Compound & Space group & expt. & Functional & Remark & Calculated E$_{gap}$ [eV] \\
\hline
trigonal TlCrGeCl$_{6}$ & P312 & - & r2SCAN+U+rVV10 & - & 1.71 \\
tetragonal CaCo$_{2}$C$_{2}$ & I4/mmm & - & DFT-HSE06 & - & 0.00 \\
rhombohedral Rb$_{3}$K$_{3}$CaBr$_{8}$ & R$\bar{3}$m & - & DFT-HSE06 & - & 5.68 \\
orthorhombic ordered Mg$_{0.5}$Zn$_{0.5}$Te & Pna2$_{1}$ & - & DFT-HSE06 & - & 2.84 \\
monoclinic CsKSiSe$_{3}$ & C2/m & - & DFT-HSE06 & - & 2.95 \\
SrPuI6 & C2/c & - & r2SCAN+rVV10 & - & 0.64 \\
cubic SrPdCu$_{4}$ & F$\bar{4}$3m & - & DFT-r2SCAN & - & 0.00 \\
NH4OCN & P4/nmm & - & DFT-HSE06 & - & 6.26 \\
trigonal Cs$_{3}$Na$_{2}$ZnF$_{9}$ & P$\bar{3}$m1 & - & DFT-r2SCAN & - & 0.00 \\
monoclinic C$_{20}$H$_{28}$MnNa$_{2}$O$_{26}$ & C2/m & - & DFT-HSE06 & - & 2.57 \\
monoclinic InS$_{2}$BrO$_{8}$ & C2/m & - & DFT-HSE06 & - & 3.96 \\
monoclinic Am(OH)$_{2}$Cl & P2$_{1}$/m & - & DFT-HSE06 & - & 3.37 \\
monoclinic NiGeTe$_{4}$ & P2/m & - & DFT-HSE06 & - & 0.00 \\
monoclinic La$_{3}$Rh$_{7}$Sb$_{4}$ & C2/m & - & DFT-r2SCAN & - & 0.00 \\
tetragonal ordered RhIn$_{0.75}$Al$_{0.25}$ & P4/mmm & - & DFT-r2SCAN & - & 0.00 \\
C7H6BNO2 & P21/c & - & DFT-HSE06 & - & 4.38 \\
CuAl(SO4)2 & C2/m & - & DFT-r2SCAN & - & 3.25 \\
rhombohedral Li$_{2}$Ba$_{2}$TcO$_{6}$ & R$\bar{3}$m & - & DFT-HSE06 & - & 1.37 \\
monoclinic SrP$_{2}$TeO$_{8}$ & P2$_{1}$/c & - & DFT-HSE06 & - & 5.81 \\
trigonal Ba$_{7}$SrAu$_{3}$ & P3m1 & - & r2SCAN+rVV10 & - & 0.00 \\
monoclinic Ca$_{2}$CoScO$_{6}$ & P2$_{1}$/c & - & DFT-HSE06 & - & 1.78 \\
triclinic chromium sesquisulfide & P$\bar{1}$ & Cr2S3 (phase not stated): band gap 0.9 eV & DFT-HSE06 & - & 1.46 \\
rhombohedral LiSr$_{3}$OsO$_{6}$ & R$\bar{3}$c & - & DFT-HSE06 & - & 2.76 \\
monoclinic LaZnFe$_{2}$O$_{6}$ & Pm & - & DFT-HSE06 & - & 0.91 \\
CuAl8 & I4/mmm & - & DFT-r2SCAN & - & 0.00 \\
monoclinic Er$_{3}$Ni$_{19}$B$_{10}$ & C2/m & - & DFT-r2SCAN & 4f levels left out & 0.00 \\
orthorhombic cadmium orthostannate & - & - & DFT-HSE06 & - & 2.05 \\
orthorhombic LaNpF$_{6}$ & Imm2 & - & DFT-HSE06 & - & 4.12 \\
orthorhombic Ta$_{4}$IrC$_{2}$ & Cmcm & - & DFT-r2SCAN & - & 0.00 \\
ZnMn2O4 & I41/amd & band gap 1.7 eV (spinel, p-type) & GW (G0W0 from r2SCAN) & - & 2.35 \\
monoclinic ordered Cs$_{0.25}$Li$_{0.75}$At & Pm & - & r2SCAN+rVV10 & - & 3.47 \\
monoclinic calcium tellurite & P2$_{1}$/c & - & DFT-HSE06 & - & 4.44 \\